compound & symmetry & system & functional & remark & result \\
\hline
zircon-type ZrSiO$_4$ & - & Si vacancy (V$_{Si}$), charge -1, spin 1/2, about C1 symmetry, nucleus: Zr with 8 O at 2.10 to 2.28 Å, 3.1 Å from the atom with the most spin & HSE06 & the state is in doubt & ⁹¹Zr quadrupole coupling constant C$_Q$ -14.0 MHz; electric field gradient asymmetry parameter 0.75; net unpaired spin inside the atomic Voronoi polyhedron 0.003 electrons; d-orbital spin population in the atom's PAW sphere 0.002 electrons \\
N_O in amorphous In-Ga oxide (In:Ga = 3:1) & - & mean over 3 sites with 3 In around the defect's anion, Fermi level at the conduction band minimum, against ½N2 and ½O2 & HSE06 & a learned potential made the glass; not checked against measurements, and a related check on crystals missed; a single hole may be bound too weakly & E$_f$ (q = 0) 4.65 eV \\
one H-for-Si substitution 1.5 Å deep in CoSi$_2$(111) with Si termination & - & H sits at the side of the vacancy, whose formation is included & rev-vdW-DF2 & metastable, as the impurity lies lower away from the site & height of H relative to the top atomic plane of the clean surface -1.02 Å; off-site displacement of H 1.08 Å; H–Si nearest-neighbour distance 1.72 Å; H–Co nearest-neighbour distance 1.81 Å; net Bader charge of H -0.35 e; Δr$_{max}$ (host atoms) 0.16 Å \\
Ta3N5 & Cmcm & interstitial Ni & r²SCAN with HSE06 band edges & a lower state may be missing; less sure for a partly filled d or f shell; a charge may not be stable & (+4/+3) defect level above the top of the valence band 0.01 eV; (+4/+3) defect level below the bottom of the conduction band 2.26 eV \\
removal of one neutral oxygen atom from COBr⁺ in vacuum to leave CBr⁺ & - & - & ωB97M-V//ωB97X-D3(BJ) & not checked against measurements & ΔE of dissociation at 0 K 8.01 eV \\
4H-SiC & P6$_3$mc & H$_{i}$ diffusion, path: the lowest for long-range travel within one plane, charge -1 & r²SCAN & a rival form or path lies close; not checked against measurements & E$_m$(ΔV/V$_0$ = -1.5%, hydrostatic strain) 2.523 eV; E$_m$(ΔV/V$_0$ = +1.5%, hydrostatic strain) 2.411 eV; hopping barrier for (001) biaxial strain of -2% 2.559 eV; hopping barrier for (001) biaxial strain of +2% 2.338 eV; activation energy for migration in the most favorable orientation, uniaxially stressed along [100] to -1% strain 2.483 eV \\
Cl-terminated Si(001)-(2×1) & - & reaction Ge2H6(g) + Cl* → GeH3* + GeH3Cl(g) (exchange with a surface group; the two bonds swap partners) at a surface Ge atom next to Si, lateral cell area of 2.36 nm² & ωB97M-V//r²SCAN+rVV10 & not checked against measurements; includes a rearrangement after desorption & energy of desorption of the gaseous product 0.10 eV \\
interstitial H in non-crystalline In-Ga oxide of metal ratio In:Ga = 1:1 & - & sample #4 (180 atoms), Fermi level at the CBM, relative to ½H$_2$ & r²SCAN & a learned potential made the glass; not checked against measurements; includes a lasting rearrangement of the glass & lowest formation energy over all sites for a hydroxyl next to two trapped electrons at charge -1 -0.46 eV \\
V2B3 & Cmcm & r2SCAN structure, axes c < a < b & HSE06 & - & ρ₀λ product along a (constant mean free path approximation) 10.3 ×10⁻¹⁶ Ω m²; b-axis ρ₀λ figure of merit in the constant-mean-free-path approximation 13.1 ×10⁻¹⁶ Ω m²; ρλ along the c axis at constant λ 8.49 ×10⁻¹⁶ Ω m²; ρ$_{0λ}$ from the directionally averaged conductivity in the constant-mean-free-path approximation 10.3 ×10⁻¹⁶ Ω m² \\
MAX-phase Mo$_2$GaC & - & r2SCAN-optimized geometry & PBEsol & - & average carrier speed at the Fermi level 5.05 ×10⁵ m/s \\
GaEt3 adsorbed on bare β-Ga2O3(010) & - & coverage 0.73 per nm², intact & r²SCAN+rVV10 & the surface is metastable, as it has a lower form; at best metastable, as a reacted form is lower in r2SCAN+rVV10 & Bader charge on the adsorbate (net, positive for electron loss) 0.16 e; adsorption-induced vacuum level shift -0.63 eV \\
Ir(CH$_2$CHCH$_2$)$_2$* + O* → Ir(CH$_2$CHCH$_2$)(CH$_2$CCH$_2$)* + OH* step on the (111) surface of Ir & - & - & RPBE//rev-vdW-DF2 & this method puts whole depositions too far uphill & energy change of the surface reaction, each species adsorbed on its own -0.07 eV \\